Calculations on the (221) surface of YPb3 in Pm-3m with r2SCAN meta-GGA yield a γ_surf of 0.46 J/m2.
Calculations on a (110)-oriented Heusler Ni₂NbAl surface (spin-unpolarized) with r2SCAN meta-GGA yield a γ_surf of 2.09 J/m2.
Calculations on the (11-20) surface of Ta3Nb3Au2 in R32 with r2SCAN meta-GGA yield a γ_surf of 2.59 J/m2.
With r2SCAN meta-GGA, we obtain for the (110) surface of Cu2InGaTe4 in I-4 a γ_surf of 0.36 J/m2.
Calculations on a (111)-oriented cubic ReO₃ surface with DFT (PBE) yield a γ_surf of 0.71 J/m2.
With r2SCAN meta-GGA, we obtain for a (110)-oriented tetragonal Nb₃Ru₅B₂ surface in P4/mbm, tetragonal a γ_surf of 3.04 J/m2.
With DFT (PBE), we obtain for the (311) surface of zinc-blende InAs in F-43m a γ_surf of 0.57 J/m2. In experiments on InAs (F-43m), the surface energy is 0.43 J/m² (single crystal, (110) face, indentation).
With r2SCAN meta-GGA, we obtain for a (111)-oriented cubic AcIr₂ surface in Fd3̄m, cubic a γ_surf of 1.52 J/m2.
With r2SCAN meta-GGA, we obtain for a (101̄0)-oriented trigonal ScMgIn surface in P3m1, trigonal a γ_surf of 1.08 J/m2.
Calculations on the (001) surface of Mn2Co2N in P4/mmm with r2SCAN meta-GGA yield a γ_surf of 1.56 J/m2.
Calculations on the (001) surface of Sr2TiO4 in P21/c with r2SCAN meta-GGA yield a γ_surf of 0.84 J/m2.
With r2SCAN meta-GGA, we obtain for the (10-11) surface of alpha-quartz BeF2 in P3121 a γ_surf of 0.82 J/m2.
Calculations on a (0001)-oriented trigonal Co₂Al₃ surface in P3̄m1, trigonal with r2SCAN meta-GGA yield a γ_surf of 1.91 J/m2.
With r2SCAN meta-GGA, we obtain for the (112) surface of MgCu2Si2 in I4/mmm a γ_surf of 1.06 J/m2.
Calculations on the (221) surface of L12 Cu3Al in Pm-3m with r2SCAN meta-GGA yield a γ_surf of 1.69 J/m2.
Calculations on the (010) surface of SiNF in Pca21 with r2SCAN+D4 yield a γ_surf of 0.17 J/m2.